First-principles data

Neutral antisite S on the Se sublattice (site 1 of 3) in Pb8Sn2S5Se5 (P-1) (40-atom cell, from the pure elements) was studied in optB88-vdW (remark: doubtful: it includes the strain energy of another functional's geometry), where its formation enthalpy equals -0.32 eV.

A Sb dopant on a Te site (site 4 of 4) in Cd3Zn5S4Te4 (P3m1) (1 in 12) was studied in vdW-DF2 (remark: doubtful: the moment doesn't fit the electron count, so bands are partly filled on this k-mesh), where its calculated E_LUMO − E_HOMO equals 0.000 eV.

TiRhCoSn (110) (F-43m) (6.5 Å film) was studied in DFT (r2SCAN) (remark: not the ground state; doubtful), where its surface energy equals 1.75 J/m^2.

CoPt2Cu2 (R-3m) was studied in DFT-PBEsol, where its lowest Γ-point phonon frequency excluding acoustic modes (imaginary reported as negative) equals 57.33 cm^-1.

The (100) surface of DyRh2Si2 (I4/mmm) (4.0 Å film) was studied in DFT (r2SCAN) (remark: doubtful: the cells may be in different spin or electronic states, so their differences needn't come from the stated change), where its surface energy equals 1.93 J/m^2.

Within DFT (r2SCAN), a W dopant on a vanadium site (5-fold site) in Ti2V3C4 (C2/m) (1 in 9) is found to have a unit-cell parameter a of 9.854 Å, a cell parameter along the b axis of 2.971 Å, a lattice parameter c of 7.303 Å, a mean dopant–neighbour distance over the 5 closest atoms of 2.106 Å and a ΔV/V (per-atom volumes) of 1.218 %.

A neutral C interstitial in CoNi2Sb (P4/mmm) (32-atom cell) was studied in hybrid DFT (HSE06), where its DOS within ~0.4 eV of EF equals 0.414 states/eV per atom.

Within r2SCAN+SOC, Bi substituting for Sn (site 1 of 3) in Ba2MgAg3Sn4 (C222) (1 in 12) is found to have a DOS within ~0.4 eV of EF of 0.403 states/eV per atom.

A neutral Pd-on-Fe antisite in Fe2Pd5Au (Pbam) (32-atom cell) was studied in DFT (r2SCAN), where its DOS within ~0.4 eV of EF equals 0.704 states/eV per atom, its near-EF spin polarization equals -47.08 %, its total spin magnetic moment of the cell equals 30.25 Bohr magnetons and its maximum spin magnetic moment on a single atom equals 3.507 Bohr magnetons.

Within DFT-PBEsol, MgCd3HgTe5 (Cm) is found to have an incompressibility of 40 GPa.

Within MACE-MPA-0 (machine-learned potential), Hf substituting for In in Mg2CuInSe4 (Cm) (1 in 6) is found to have an energy of substitution of -0.77 eV.

Within hybrid DFT (HSE06), TiWN2 (P3m1) is found to have a calculated band gap of 0.00 eV.

Within DD-PBE0, a neutral vacancy on the Ga sublattice in ordered Sc0.5Ga0.5N (R-3m) (28-atom cell) (remark: doubtful: the moment doesn't fit the electron count, so bands are partly filled on this k-mesh) is found to have a calculated largest Eg near the Fermi energy of 1.905 eV, a calculated E_LUMO − E_HOMO of 0.000 eV, a total spin magnetic moment of the cell of 1.75 Bohr magnetons and a maximum spin magnetic moment on a single atom of 0.174 Bohr magnetons.

Within WC, Ti2Ag5 (110) (I4/mmm) (6.1 Å film) is found to have a work function Φ of 3.94 eV.

The (101) surface of PoGa2Se4 (I4/m) (9.7 Å film) was studied in hybrid DFT (HSE06), where its calculated direct band gap equals 2.259 eV.

Within DFT-PBEsol, ordered MgS0.6Te0.4 (Immm) is found to have an average volume per atom of 20.7 Å3/atom.